Q: What does rev-vdW-DF2 give for Al3B5N8 (space group C2) (+1.5% biaxial strain in the (100) plane)?
A: The longest distance from B to its first shell of neighbours is 1.593 Å and the strain normal to the (100) plane is -1.628 %.

Task: estimate the PBEsol result for Y2FeCo3B4 (space group No. 21) (+3.6% uniaxial strain along [001]).
Answer: longest distance from B to its first shell of neighbours 2.009 Å and mean transverse strain -0.710 %

Task: estimate the PBE result for CaMgB8 (space group No. 31).
Answer: longest distance from B to its first shell of neighbours 1.874 Å

Q: What does PBE+D3(BJ) give for AlB5N3P3 (space group No. 8) (-0.8% biaxial strain in the (001) plane)?
A: The longest distance from B to its first shell of neighbours is 1.879 Å and the strain normal to the (001) plane is 0.400 %.

Task: estimate the PBEsol result for ordered Ga0.5Al0.5BN2 (space group No. 8) (-1.5% uniaxial strain along [001]).
Answer: longest distance from B to its first shell of neighbours 1.709 Å and mean transverse strain 0.351 %

Q: What does PBE give for FeCoNi2B4 (space group No. 6) (-3.6% uniaxial strain along [100])?
A: The longest distance from B to its first shell of neighbours is 1.810 Å and the mean transverse strain is 1.234 %.

Q: What does r2SCAN give for Re3B (space group No. 63) (-1.5% biaxial strain in the (001) plane)?
A: The longest distance from B to its first shell of neighbours is 2.220 Å and the strain normal to the (001) plane is 1.669 %.

Task: estimate the rev-vdW-DF2 result for AlBP2 (space group No. 12) (+1% uniaxial strain along [010]).
Answer: longest distance from B to its first shell of neighbours 2.129 Å and mean transverse strain -0.151 %

Task: estimate the r2SCAN+D3(BJ) result for AlB7P8 (space group No. 25) (at 4 GPa).
Answer: longest distance from B to its first shell of neighbours 1.904 Å and change in volume -10.67 %

Task: estimate the PBEsol result for AlBN2 (space group Cm) (-1.6% biaxial strain in the (100) plane).
Answer: longest distance from B to its first shell of neighbours 1.491 Å and strain normal to the (100) plane 1.357 %

Q: What does PBEsol give for Al5B2P7 (space group No. 44) (+3% biaxial strain in the (001) plane)?
A: The longest distance from B to its first shell of neighbours is 2.155 Å and the strain normal to the (001) plane is -2.568 %.

Q: What does PBEsol give for FeNiB (space group No. 46) (at 8 GPa)?
A: The longest distance from B to its first shell of neighbours is 2.127 Å and the change in volume is -2.869 %.

Task: estimate the PBE+D3(BJ) result for AlB3N4 (space group No. 25) (at 4 GPa).
Answer: longest distance from B to its first shell of neighbours 1.575 Å and change in volume -9.132 %

Q: What does LDA give for FeNiB2 (space group Amm2) (+2.4% uniaxial strain along [010])?
A: The longest distance from B to its first shell of neighbours is 2.121 Å and the mean transverse strain is -0.802 %.

Q: What does PBE give for MoCo2B4 (space group Immm) (-3% uniaxial strain along [001])?
A: The longest distance from B to its first shell of neighbours is 2.043 Å and the mean transverse strain is 0.777 %.

Task: estimate the r2SCAN result for FeB2 (space group No. 62) (-2% biaxial strain in the (010) plane).
Answer: longest distance from B to its first shell of neighbours 2.171 Å and strain normal to the (010) plane 0.874 %